Calculated properties

| compound | case | theory | remark | electron-impact ionization rate constant (Maxwellian EEDF, T_e = 2 eV) [m³/s] | electron-impact ionization rate constant (Maxwellian EEDF, T_e = 3 eV) [m³/s] | electron-impact ionization rate constant (Maxwellian EEDF, T_e = 5 eV) [m³/s] | electron-impact ionization rate constant (Maxwellian EEDF, T_e = 10 eV) [m³/s] |
|---|---|---|---|---|---|---|---|
| gaseous P(SH)2 | name: bis(sulfanyl)phosphorus | binary-encounter-Bethe (BEB) theory on G0W0 levels//ωB97X-D3(BJ) | not checked against measurements | 7.1e-16 | 4.6e-15 | 2.4e-14 | 1.1e-13 |
| gaseous TiEt | name: ethyltitanium | binary-encounter-Bethe (BEB) theory on G0W0 levels//ωB97X-D3(BJ) | not checked against measurements | 1.6e-15 | 7.5e-15 | 3.1e-14 | 1.1e-13 |
| gaseous Se(NMe2) | name: (dimethylamido)selenium | binary-encounter-Bethe (BEB) theory on G0W0 levels//ωB97X-D3(BJ) | not checked against measurements | 8.1e-16 | 4.8e-15 | 2.4e-14 | 1e-13 |
| gaseous MgH2 | name: magnesium dihydride | binary-encounter-Bethe (BEB) theory on G0W0 levels//ωB97X-D3(BJ) | not checked against measurements | 2.8e-16 | 2e-15 | 1.1e-14 | 4.4e-14 |
| gaseous AsH(CF3) | name: hydrido(trifluoromethyl)arsenic | binary-encounter-Bethe (BEB) theory on G0W0 levels//ωB97X-D3(BJ) | not checked against measurements | 1.5e-16 | 1.3e-15 | 8.8e-15 | 5.1e-14 |
| gaseous AsH2(OSiMe3) | name: (trimethylsiloxy)arsine | binary-encounter-Bethe (BEB) theory on G0W0 levels//ωB97X-D3(BJ) | not checked against measurements | 4.1e-16 | 3.6e-15 | 2.5e-14 | 1.3e-13 |
| gaseous GeCl3(OMe) | name: trichloro(methoxy)germane | binary-encounter-Bethe (BEB) theory on G0W0 levels//ωB97X-D3(BJ) | not checked against measurements | 2.3e-16 | 2.5e-15 | 1.9e-14 | 1.1e-13 |
| gaseous SeMe(OSiMe3) | name: methyl(trimethylsiloxo)selenium | binary-encounter-Bethe (BEB) theory on G0W0 levels//ωB97X-D3(BJ) | not checked against measurements | 7.1e-16 | 5.2e-15 | 3.2e-14 | 1.6e-13 |
| gaseous Ta(NtBu)(OH) | name: (tert-butylimido)(hydroxo)tantalum | binary-encounter-Bethe (BEB) theory on G0W0 levels//ωB97X-D3(BJ) | not checked against measurements; spin-contaminated | 1.7e-15 | 8.9e-15 | 4.2e-14 | 1.8e-13 |
| gaseous Rh(NH2)3 | name: triamidorhodium | binary-encounter-Bethe (BEB) theory on Hartree-Fock orbitals with an ωB97M-V threshold | not checked against measurements | 5.6e-16 | 3.6e-15 | 2e-14 | 9.6e-14 |
| gaseous SnCl3(OAc) | name: (acetato)trichlorotin | binary-encounter-Bethe (BEB) theory on G0W0 levels//ωB97X-D3(BJ) | not checked against measurements | 2.8e-16 | 2.9e-15 | 2.3e-14 | 1.3e-13 |
| gaseous Ti(allyl)Cl3 | name: (allyl)trichlorotitanium | binary-encounter-Bethe (BEB) theory on G0W0 levels//ωB97X-D3(BJ) | not checked against measurements | 4.9e-16 | 4.3e-15 | 2.9e-14 | 1.5e-13 |
| gaseous Se(NH2)(OtBu) | name: amido(tert-butoxo)selenium | binary-encounter-Bethe (BEB) theory on Hartree-Fock orbitals with an ωB97M-V threshold | not checked against measurements | 5.3e-16 | 3.7e-15 | 2.3e-14 | 1.2e-13 |
| gaseous ScCp2(SH) | name: bis(cyclopentadienyl)(sulfanyl)scandium | binary-encounter-Bethe (BEB) theory on G0W0 levels//ωB97X-D3(BJ) | not checked against measurements | 1.6e-15 | 1e-14 | 5.6e-14 | 2.5e-13 |
| gaseous TiH3 | name: titanium trihydride | binary-encounter-Bethe (BEB) theory on G0W0 levels//ωB97X-D3(BJ) | not checked against measurements | 2.4e-16 | 1.8e-15 | 1.1e-14 | 4.8e-14 |
| gaseous AlH2Et | name: ethyldihydridoaluminium | binary-encounter-Bethe (BEB) theory on G0W0 levels//ωB97X-D3(BJ) | not checked against measurements | 2.5e-16 | 2.2e-15 | 1.5e-14 | 7.7e-14 |